Simulation summary

HSE06//r2SCAN+rVV10 run on wurtzite ZnO(10-10) with 17.9 H/nm² adsorbed on the bare surface, lateral cell area of 1.34 nm² (remark: a rebuilt layer, which a real surface needn't reach) finished: highest occupied energy level in the top half of the slab with respect to vacuum = -6.99 eV, LUMO energy of the top half of the slab with respect to the vacuum level = -3.28 eV
HSE06//r2SCAN+rVV10 run on m-HfO2(001) with 7.6 bridging OH nm⁻², after F substitution of 1.9 OH nm⁻², lateral cell area of 1.05 nm² finished: highest occupied energy level in the top half of the slab with respect to vacuum = -8.23 eV, LUMO energy of the top half of the slab with respect to the vacuum level = -2.19 eV
r2SCAN+rVV10 run on initially bare β-Si3N4(10-10) after 2.3 substitutions per nm², each of 3 O for 2 N, lateral cell area of 1.32 nm² (remark: a rebuilt layer, which a real surface needn't reach) finished: highest occupied energy level in the top half of the slab with respect to vacuum = -6.96 eV, LUMO energy of the top half of the slab with respect to the vacuum level = -3.17 eV
r2SCAN+rVV10 run on initially clean, siloxane-terminated α-quartz SiO2(0001) surface after adsorption of 3.5 HCl molecules per nm², lateral cell area of 1.44 nm² (remark: a rebuilt layer, which a real surface needn't reach) finished: highest occupied energy level in the top half of the slab with respect to vacuum = -8.17 eV, LUMO energy of the top half of the slab with respect to the vacuum level = -1.78 eV
r2SCAN+rVV10 run on a rearranged form of amorphous Al2O3 with F, after adsorbing 1.8 HF per nm², 1.11 nm² cell (remark: a rebuilt layer, which a real surface needn't reach; one patch of a glass that a learned potential made) finished: highest occupied energy level in the top half of the slab with respect to vacuum = -8.51 eV, LUMO energy of the top half of the slab with respect to the vacuum level = -2.99 eV
r2SCAN+rVV10 run on initially bare a-InGaZnO4 after replacement of 7.7 O/nm² with F (2 F per O replaced), lateral cell area of 1.16 nm² (remark: a rebuilt layer, which a real surface needn't reach; one patch of a glass that a learned potential made) finished: highest occupied energy level in the top half of the slab with respect to vacuum = -8.32 eV, LUMO energy of the top half of the slab with respect to the vacuum level = -4.91 eV
HSE06//r2SCAN+rVV10 run on initially bare Si0.5Ge0.5(100), with buckled dimers (p(2×2)), after adsorbing 13.1 Br per nm², lateral cell area of 1.23 nm² (remark: a rebuilt layer, which a real surface needn't reach; one random arrangement of the alloy; r2SCAN+rVV10 missed its lab check on level shifts) finished: highest occupied energy level in the top half of the slab with respect to vacuum = -6.25 eV, LUMO energy of the top half of the slab with respect to the vacuum level = -4.50 eV
r2SCAN+rVV10 run on reconstructed hydroxylated hexagonal La2O3(0001) with OH groups after adsorption of 3.3 HF/nm², lateral cell area of 1.20 nm² (remark: a rebuilt layer, which a real surface needn't reach) finished: highest occupied energy level in the top half of the slab with respect to vacuum = -5.13 eV, LUMO energy of the top half of the slab with respect to the vacuum level = -0.97 eV
HSE06//r2SCAN+rVV10 run on reconstructed clean β-Ga2O3(010) surface after adsorption of 15.3 HF molecules per nm², lateral cell area of 1.37 nm² (remark: a rebuilt layer, which a real surface needn't reach) finished: highest occupied energy level in the top half of the slab with respect to vacuum = -9.00 eV, LUMO energy of the top half of the slab with respect to the vacuum level = -3.23 eV
r2SCAN+rVV10 run on AlN(10-10), with one F on each top Al and one H on each top N, after replacing 3.2 N per nm² by 3 F each, lateral cell area of 0.93 nm² (remark: a rebuilt layer, which a real surface needn't reach) finished: highest occupied energy level in the top half of the slab with respect to vacuum = -9.00 eV, LUMO energy of the top half of the slab with respect to the vacuum level = -4.56 eV
HSE06//r2SCAN+rVV10 run on reconstruction of the fluorinated rutile TiO2 (110) facet with terminally bound and bridging F atoms, after HF adsorption (3.5 molecules nm⁻²), lateral cell area of 1.15 nm² (remark: a rebuilt layer, which a real surface needn't reach; sensitive to the slab's thickness) finished: highest occupied energy level in the top half of the slab with respect to vacuum = -9.46 eV, LUMO energy of the top half of the slab with respect to the vacuum level = -5.16 eV
HSE06//r2SCAN+rVV10 run on surface formed by adsorbing HBr on bare InP(110) at an areal density of 6.1 nm⁻², lateral cell area of 1.47 nm² (remark: a rebuilt layer, which a real surface needn't reach; r2SCAN+rVV10 missed its lab check on level shifts) finished: highest occupied energy level in the top half of the slab with respect to vacuum = -7.54 eV, LUMO energy of the top half of the slab with respect to the vacuum level = -5.31 eV